DFT results

| compound | space group | case | theory | remark | result |
|---|---|---|---|---|---|
| (2×2)-O_hcp/Ru(0001) at θ_O = 0.25 | - | C atom (bonded to H, C and N, and to Ru of the surface; one of 2 alike) of intact adsorbed 1,3-dimethylimidazol-2-ylidene, coverage 0.99 per nm² | PBEsol ΔSCF on r2SCAN+rVV10 geometries | its lab check passed, but had no case like this; a bond of the surface opens | C 1s core-electron binding energy (CEBE) from E_F on a scale anchored to one measured line 285.56 eV |
| otherwise H-covered Si(111) | - | reaction GeH4(g) → GeH3* + H* (dissociative adsorption) at two neighbouring top atoms (bare Si and bare Si), 1.15 nm² cell | rev-vdW-DF2//r2SCAN+rVV10 | not checked against measurements | adsorption energy before reaction, E(adsorbed) − E(separated) -0.41 eV; energy of reaction, from isolated reactants to product -2.64 eV |
| gas-phase dissociative electron attachment e⁻ + MoO(Me-amd)2 → MoO(Me-amd)⁻ + Me-amd | - | Me-amd: N,N'-dimethylacetamidinato | B2GP-PLYP-D3(BJ)//ωB97X-D3(BJ) | not checked against measurements; a ground state's spin is unsure; spin-contaminated | thermodynamic threshold (T = 0 K) 4.77 eV |
| free pair of neutral manganese and antimony atoms | - | lowest electronic state found, relative to the separate atoms | scalar-relativistic PBE0 | not checked against measurements | E_int at R = 0.3 Å 8100.8 eV; E_int at R = 0.35 Å 5467.6 eV; E_int at R = 0.4 Å 3829.3 eV; E_int at R = 0.45 Å 2770.6 eV; E_int at R = 0.5 Å 2025.1 eV; E_int at R = 0.6 Å 1085.9 eV |
| ZrO2:Ca (Pca2₁, 3.12% cation-site substitution, 1.56% of O sites vacant for charge balance) | - | (001) film at 0% biaxial strain, one quasi-random Zr31CaO63 cell, single domain, axis 1 the long one and 3 along the polarization as counted from fluorite | r2SCAN+rVV10 | not checked against measurements | elastic modulus C44 83 GPa; elastic modulus C55 81 GPa; elastic modulus C66 114 GPa |
| gaseous MoCl(NH2) | - | name: amidochloromolybdenum | ωB97M-V//ωB97X-D3(BJ) | a ground state's spin is unsure | weight of Mo-centered 4d orbitals in the relaxed anion's excess-electron orbital 65 %; weight of N-centered 2p orbitals in the relaxed anion's excess-electron orbital 22 %; weight of Cl-centered 3p orbitals in the relaxed anion's excess-electron orbital 7 %; fraction of the relaxed anion's excess-electron orbital outside the occupied free-atom shells 5 %; √⟨r²⟩ of the excess-electron orbital at the anion's equilibrium structure 1.7 angstrom |
| gas-phase reaction Al(NMe2)(OiPr)2 → Al(OiPr)2 + NMe2 | - | - | ωB97M(2)//PBE0-D3(BJ) | not checked against measurements | bond dissociation enthalpy, ΔH_298 388.8 kJ/mol |
| reconstructed hydroxylated hexagonal La2O3(0001) (OH-terminated) with 7.5 OH/nm² replaced by F | - | reaction OH(surface) + HF(g) → F(surface) + H2O(g), 1.20 nm² cell | r2SCAN+rVV10 | not checked against measurements | ΔE_r averaged over coverage from 0 to this value -0.82 eV; average reaction energy from 5.0 per nm² to this coverage -0.74 eV |
| pristine Mo(110) | - | reaction [CH3S]* + Mo(CO)6 → [CH3S]Mo(CO)5* + CO at a full inhibitor layer of methanethiol (bound by MeSH → CH3S* + ½ H2; 7.8 per nm²), less one molecule per cell,, 1.54 nm² cell | r2SCAN+rVV10 | not checked against measurements | reaction energy from the separated reactants to the adsorbed products -0.04 eV |
| amorphous In-Ga oxide (In:Ga = 1:5) | - | Ga atom (neighbours O at 1.83, 1.86, 2.02 and 2.10 Å; nearest metal Ga at 2.97 Å; 3.67 Å from the defect) at an O vacancy (charge +1; the missing O was bonded to 3 Ga; nearest metals Ga at 1.8 Å, Ga at 1.8 Å, Ga at 2.0 Å, Ga at 3.3 Å and Ga at 3.5 Å) | r2SCAN | a learned potential made the glass; this form is never the stable one in HSE06 | s-orbital spin population in the atom's PAW sphere 0.010 electrons; p component of the local spin magnetization in the PAW sphere 0.008 electrons; d-projected spin population within the atomic PAW sphere 0.001 electrons |
| (110)Si/SiO2 structure (model no. 2) | - | Si atom (bonded to 1 O at 1.67 Å and 3 Si at 2.34 to 2.43 Å; 3.1 Å into the Si from the interface) in a stack | HSE06 | one small model of the interface | ground-state intrinsic atomic orbital (IAO) charge on the silicon atom 0.57 e |
| BaPd2Sb2 | P4/nmm, #129 | r2SCAN structure | PBEsol | - | ρ₀λ product along a (constant mean free path approximation) 12.8 ×10⁻¹⁶ Ω m²; resistivity–mean free path product for transport along c, constant-λ approximation 71.0 ×10⁻¹⁶ Ω m²; ρλ product (constant mean free path, from the direction-averaged conductivity) 17.6 ×10⁻¹⁶ Ω m² |
| ferroelectric lithium metaniobate | - | As_Li center | DD-RSH-CAM | this charge state isn't settled | minimum As–O interatomic distance in charge state +4 1.81 angstrom; distance of the As atom from the lattice site, charge +4 0.23 angstrom; minimum As–O interatomic distance in charge state +2 1.84 angstrom; distance of the As atom from the lattice site, charge +2 0.27 angstrom |
| Cl-loss channel forming NiCl(NH3)⁻ in DEA to gaseous NiCl2(NH3) | - | - | B2GP-PLYP-D3(BJ)//ωB97X-D3(BJ) | not checked against measurements; a ground state's spin is unsure | thermodynamic threshold (T = 0 K) 2.53 eV |
| bare Si(001)-(2×1) surface, biaxial strain −3.0% | - | reaction P (second layer) + Si (top layer) → P (top layer) + Si (second layer) (direct exchange between the top two layers; the two bonded atoms swap places directly, with no adatom or vacancy to help), 2.22 nm² cell | HSE06-D3(BJ)//r2SCAN+rVV10 | not checked against measurements | energy barrier 1.48 eV; ΔE‡_rev 2.13 eV |
| amorphous In-Ga-Zn-O (In:Ga:Zn = 2:1:1) | - | In atom (bonded to 5 O and 1 H; to 6 O without the defect; 1.94 Å from the defect) at an O vacancy holding two H (charge +2; as one H on metal and a hydroxyl; the missing O was bonded to 3 In; nearest metals In at 1.9 Å, In at 2.1 Å, In at 2.3 Å, In at 3.1 Å and Ga at 3.3 Å) | r2SCAN | such values missed their lab check, which had only other elements; a learned potential made the glass | QCC C_Q for In-115 82 MHz; electric field gradient asymmetry parameter 0.64 |